Simulation summary

barium platinum nickel oxide Ba₂PtNiO₆ [Fm3̄m] by DFT-r2SCAN -> mean atomic volume 13.0 Å^3/atom
zirconium niobium boride Zr₂Nb₂B₃ [C2/m] by DFT-r2SCAN -> E_form -0.47 eV atom⁻¹
Y₂FeCo₃ intermetallic [R3̄m] by MS2 -> mean atomic volume 15.3 Å^3/atom
Ge₂ZnO₃ [P2₁/m], on the lattice of Sn2ZnO3 by r²SCAN+rVV10 -> hole effective mass mh* harmonically averaged over directions 2.972 m0
FeAu₂In₂ intermetallic [P3̄m1] by PET-OMat-S (machine-learned potential) (remark: without LO-TO splitting) -> highest phonon wavenumber at q = 0 (without LO–TO splitting) 148 cm-1
In₄Al₂NAs₅ [P3m1] by DFT-PBEsol -> lowest ω_opt(Γ) (< 0 if imaginary) 26.79 cm-1
full-Heusler ZrCo₂Sn by DFT-PBEsol -> magnetization M 0.50 μ_B/atom [lab value: saturation moment per atom 0.453 μB (Heusler)]
HfZrGa2 [C2] by PET-MAD-S 1.6 (machine-learned potential) -> polycrystalline shear wave velocity 2.818 km s⁻¹, ΘD (elastic) 349.7 K
RaMgSbH [P3m1] by PET-MAD-S 1.6 (machine-learned potential) -> lowest ω_opt(Γ) (< 0 if imaginary) 71.97 cm-1
zinc blende SiGe, +1% uniaxial strain along [001] by PBE0 -> calculated Eg (direct) 3.265 eV
UCoGa intermetallic [P6̄2m], +1.6% biaxial strain in the (0001) plane by MACE-MPA-0 (machine-learned potential) -> strain energy 3.333 meV atom⁻¹, average in-plane stress (tensile positive) 1.951 GPa
Sb₄Te₃ [R3̄m], -4.5% uniaxial strain along [11-20] by LDA+SOC (remark: doubtful: it relaxed to a cell whose proportions differ from the given one's by over 8%) -> strain energy 9.437 meV atom⁻¹, uniaxial stress (tension positive) -2.220 GPa
cadmium zinc selenide Cd₅Zn₂Se₇ [R3m], +1.5% biaxial strain in the (0001) plane by DFT-HSE06 -> mean atomic volume 27.8 Å^3/atom
TiIrCuIn intermetallic [F4̄3m], +1.6% biaxial strain in the (111) plane by DFT-PBEsol -> mean atomic volume 15.5 Å^3/atom
Pt₅SSe₄Te₅ [P3m1], +0.5% biaxial strain in the (0001) plane by HSE06+D3(BJ) -> calculated bandgap 0.00 eV
Mg6MnO8 [Fm-3m], -0.5% uniaxial strain along [001] by DFT-r2SCAN -> magnetization M 0.20 μ_B/atom